DFT results

* near-interface C vacancy at nitrided SiO2 on the polar faces of 4H-SiC, 6.4 Å into the 4H-SiC from interface 1, the Si face, (0001), of 4H-SiC against nitrided SiO2, at a site bonded to 4 Si: HISS (remark: one site in one model; the same calculation in HSE06 missed its lab check) effective correlation energy U (negative for negative-U behavior), charge state +1 0.09 eV, effective correlation energy U (negative for negative-U behavior), charge state 0 1.28 eV, effective correlation energy U (negative for negative-U behavior), charge state -1 0.15 eV